Calculated properties

Task: estimate the ωB97X-D3(BJ) result for gaseous MoCl(PMe3)⁻ (quintet, anion of: chloro(trimethylphosphine)molybdenum).
Answer: zero-point energy 3.140 eV

Q: What does B2GP-PLYP-D3(BJ)//ωB97X-D3(BJ) give for electron-impact ion-pair formation from gas-phase AsOBr giving AsBr⁺ and O⁻ (remark: not checked against measurements)?
A: The thermochemical threshold energy at 0 K is 12.46 eV.

Task: estimate the DD-r2SCAN result for the O-H pair (O(i)–H(i)) in baddeleyite (zirconium(IV) oxide) (in its lowest form at each charge) (remark: the pair may not be bound; not checked against measurements).
Answer: transition level above valence band (-1/-3) 5.02 eV, pressure coefficient of the transition level's height above the valence band (-1/-3) 19 meV/GPa and pressure coefficient of the transition level's depth below the conduction band (-1/-3) -17 meV/GPa

Task: estimate the ωB97M-V//ωB97X-D3(BJ) result for gaseous BMe3(NH3) (name: amminetrimethylboron).
Answer: C 2p share of the orbital emptied by vertical ionization 63 %, B 2p share of the orbital emptied by vertical ionization 16 %, H 1s share of the orbital emptied by vertical ionization 15 % and root-mean-square radius of the orbital emptied by vertical ionization 1.8 Å

Q: What does RPBE//rev-vdW-DF2 give for cyclo[CH2CH2CH2CHCHCH]* on Mo(321) (remark: the same calculation in rev-vdW-DF2 missed its lab check)?
A: The formation energy (against CH4(g) and H2(g)) is 5.36 eV.

Task: estimate the r2SCAN+rVV10 result for Al-substituted wurtzite Ga0.75Sc0.25N (8.33% cation-site substitution) (stress-free, one quasi-random Ga32Sc12Al4N48 cell).
Answer: density 5.156 g/cm³, effective polar phonon frequency (perpendicular to c) 552 cm-1 and effective polar phonon frequency (along c) 485 cm-1

Q: What does r2SCAN+rVV10 give for (Al, Ta) co-doped monoclinic HfO2 (P21/c) with 3.12% Al and 3.12% Ta on the cation sites (stress-free, one quasi-random Hf30AlTaO64 cell) (remark: not checked against measurements)?
A: The mean optical permittivity is 4.58.

Task: estimate the r2SCAN+rVV10 on rescaled rev-vdW-DF2 geometries result for one Ta solute atom at a top-plane substitutional site of the Ru(10-15) stepped surface (remark: the same calculation in rev-vdW-DF2 missed its lab check on pure metals).
Answer: substitution energy (Ta taken from solid Ta, Ru returned to solid Ru) -1.03 eV and segregation energy (from the like site 3.9 Å deep, negative if this site is favored) -0.09 eV